Computed values

[revPBE] Ni4As3Bi (space group Pmm2), -0.5% uniaxial strain along [100]: computed band gap = 0.0 eV
[optB88-vdW] monoclinic Ga8Se5S3 (space group Cm): computed band gap = 1.2 eV
[HSEsol] RbLaOSe (space group Pmm2): computed band gap = 1.9 eV
[PW91] tetragonal CoCuAl2 (space group P4/mmm), under 2.5 GPa pressure: computed band gap = 0.0 eV
[HSE06@PBE] rhombohedral NaLiTaNbO6 (space group R3), under biaxial strain of +3% in the (11-20) plane, other dimensions fixed: computed band gap = 4.9 eV
[PBE0@PBE] InGaSe2, isolated sheet: computed band gap = 2.9 eV
[PBE+D3(BJ)] Zn2SeTe (space group P3m1), +4.5% shear strain between [1-100] and [0001]: computed band gap = 0.6 eV; vs expt.: unstrained ZnSe0.5Te0.5 (alloy, F-43m): band gap 2.3 eV
[HSE06@PBE] orthorhombic BaSrZr2O6 (space group Amm2), under +1.5% shear between [010] and [001]: computed band gap = 5.2 eV